First-principles data

According to LDA + Landauer transport, Mn at the (20-21)[1-210] symmetric tilt grain boundary in hcp Ru (substituting for Ru, 4.18 solute atoms per nm²) (remark: the same calculation in r2SCAN missed its lab check on pure metals' clean boundaries; what a magnetic solute adds depends strongly on the functional; may not be converged) has an AR_↑ of 1.16 fΩ m² and an AR_↓ of 1.16 fΩ m².
At the HISS level, an H interstitial near the Al2O3/In0.5Ga0.5As(110) interface (0.1 Å into the In0.5Ga0.5As from interface 2, the lower (110) face of In0.5Ga0.5As against Al2O3, bonded to 1 As at charge +1, bonded to 1 Ga at charge -1, Fermi level at the VBM of In0.5Ga0.5As, against H2 molecules) (remark: one site in one model; not checked against measurements) shows a defect formation energy E_f for q = 0 of 1.08 eV and a defect formation energy E_f for q = -1 of 1.35 eV.
At the transition-state theory on RPBE with PBEsol's prefactor level, O_1 on Hf(0001) (remark: the same calculation in r2SCAN+rVV10 missed its lab check on barriers; the program warned about an electronic state; the slab's magnetism may be an artefact) shows a k_hop per path along the easiest direction (T = 25 °C) of 0.59 s⁻¹, a k_hop per path along the easiest direction (T = 100 °C) of 260 s⁻¹, a k_hop per path along the easiest direction (T = 250 °C) of 270000 s⁻¹ and a k_hop per path along the easiest direction (T = 400 °C) of 1.3e+07 s⁻¹.
According to r²SCAN+rVV10, the band of the Si-H stretch of SiH bonded to three Si (2 modes per cell) beside the reacting site before the step BH3(g) → BH2* + H* (at two bonded surface atoms (bare Si and bare Si)) on otherwise H-passivated (110) surface of Si (1.3 nm² cell) (remark: not checked against measurements) has an absolute IR intensity A per cell (E-field perpendicular to the surface) of 20 km/mol.